First-principles data

amorphous Si3N4 with 4.3 NH2 and 4.3 NH per nm², tricarbonyl(trimethylenemethane)ruthenium adsorbed on a full inhibitor layer of butanal (bound by butanal → C4H8O*; 0.9 per nm²), 1.16 nm² cell, gas at 10 Pa / transition-state theory on HSE06-D3(BJ)//r2SCAN+rVV10 (remark: not checked against measurements; one patch of a glass that a learned potential made; the slab has a lower form; with estimated vibrations) / log10 of the equilibrium fractional coverage by the intact molecule, ignoring reactions (250 °C): -6.6
pristine iridium (111) substrate, surface Ir atom (bonded to 9 Ir, and to Cl and Ti of the adsorbate; 0.1 Å above the adsorbate-free surface's top heavy atom) beside the adsorbed product of the step TiCl3* → TiCl2* + Cl* (earlier: TiCl4 dissociates at its bond to Cl), coverage 0.98 per nm² / RPBE ΔSCF on r2SCAN+rVV10 geometries (remark: its lab check passed, but had no case like this; the product may have lower forms) / core-level Ir 4f7/2 binding energy (from the Fermi level, calibrated to one measured line): 60.48 eV / core-level Ir 4f7/2 binding-energy shift (relative to the substrate's own line): -0.32 eV
tetragonal titanium trialuminide (213) surface (I4/mmm), outer planes as cut: Al/Ti/Al/Al at depths of 0.0/0.4/0.7/1.1 Å, axes: 3.8 × 3.8 × 8.6 Å / optB88-vdW//rev-vdW-DF2 (remark: not checked against measurements) / surface energy (at mid-range chemical potentials): 1.87 J/m²
pristine ruthenium (0001) substrate, Cl atom (in Cl3W; bonded to W, and to Ru of the surface; one of 2 alike) of reacted WCl5 (split into Cl3W (on Ru) and 2 × Cl (on Ru)), coverage 0.99 per nm² / PBEsol ΔSCF on r2SCAN+rVV10 geometries (remark: not checked against measurements; other products may be lower) / core-level Cl 2p3/2 binding-energy shift (relative to Cl bonded to H in gaseous HCl, after adding the adsorbate-free surface's work function): -3.50 eV
gaseous Ti(SH)2, name: bis(sulfanyl)titanium / ωB97M-V//ωB97X-D3(BJ) (remark: a ground state's spin is unsure) / Ti 3d share of the extra electron's orbital in the relaxed anion: 48 % / Ti 4s share of the extra electron's orbital in the relaxed anion: 42 % / root-mean-square radius of the extra electron's orbital in the relaxed anion: 2.0 Å
clean C54-TiSi₂(001) surface, inhibitor layer of butanal (bound by butanal → C4H7O* + H*), 1.57 nm² cell / rev-vdW-DF2//r2SCAN+rVV10 (remark: r2SCAN+rVV10 missed its lab check on layers' densities and losses; its electronic state is in doubt; the slab has a lower form) / reaction energy per added molecule (from 0 to 0.6 per nm²): -1.87 eV / reaction energy per added molecule (from 0.6 to 1.3 per nm²): -2.13 eV
one Zr atom on free-standing monolayer 1H-MoS2 with a 21.8° tilt boundary of pentagons and heptagons, with S-S bonds / RPBE on r2SCAN+rVV10 geometries (remark: not checked against measurements; leaving the opening costs more) / barrier to pass through the sheet from its deepest site: 1.46 eV
germanium, Fe_Ge, net spin 2 μB at charge 0 and 3 μB at charge -1, in a metastable form at charge -1 / DD-r2SCAN (remark: the spin is unsure; may be a broken-symmetry spin state; a lower electronic state was found; depends on the cell's size; such values missed their lab check) / relaxation energy (charge 0, from the geometry of charge -1): 0.03 eV / Huang Rhys factor (charge 0, from the geometry of charge -1): 3.6 / effective phonon energy (charge 0, along the 0/-1 configuration coordinate): 8 meV / relaxation energy (charge -1, from the geometry of charge 0): 0.05 eV / Huang Rhys factor (charge -1, from the geometry of charge 0): 5.1 / effective phonon energy (charge -1, along the 0/-1 configuration coordinate): 10 meV
dissociation of adsorbed SiH₂F into adsorbed SiH₂ and F on Mo(110) / harmonic transition-state theory on optB88-vdW//rev-vdW-DF2 (remark: the same calculation in rev-vdW-DF2 missed its lab check on barriers) / log10 of the forward rate constant in s⁻¹ (200 °C): 4.2 / log10 of the forward rate constant in s⁻¹ (300 °C): 5.6 / log10 of the forward rate constant in s⁻¹ (400 °C): 6.6 / log10 of the backward rate constant in s⁻¹ (300 °C, per site at unit coverages): 6.6
methylated amorphous SiO2 (a model of SiOCH), with 2.8 Si-CH3 and 1.4 OH per nm², reaction O-H* + Mo(PhEt)2 → O-Mo(PhEt)(PhEt·H)* (Mo(PhEt)2 = bis(ethylbenzene)molybdenum), 1.45 nm² cell / HSE06-D3(BJ)//r2SCAN+rVV10 (remark: not checked against measurements; one patch of a glass that a learned potential made; the slab may have a lower form) / reaction energy (from the separated reactants to the adsorbed products): -0.50 eV
H-terminated Si(100)-(2×1) (initially one H per dimer atom) with 6.8 H atoms per nm² replaced by F, recoil ejection of SiF from the surface, kick along the outward normal to the group SiF as a whole, which has 3 Si-Si bonds to the surface and whose Si lies 1.51 Å below the highest atom, 1.18 nm² cell at 0 K / DFT (r2SCAN) (remark: Bader's method divides the host's own bonds unreliably) / Bader charge of the kicked Si (before the kick): 0.82 e / mean Bader charge of the Si bonded to it (before the kick): 0.26 e
ZnInGaO4 (R3m), Sc on Ga's site, ordered model, neutral / DFT (r2SCAN) / displacement of Sc from the lattice site: 0.02 Å